Computed values

rev-vdW-DF2 run on adsorbed CHCCHCHCCHO on W(110) finished: nearest-neighbour C_ads–W_surf distance = 2.15 angstrom, nearest-neighbour O_ads–W_surf distance = 2.12 angstrom, d_max(C-C) within the adsorbate = 1.47 angstrom, C-O bond length of the adsorbed species = 1.40 angstrom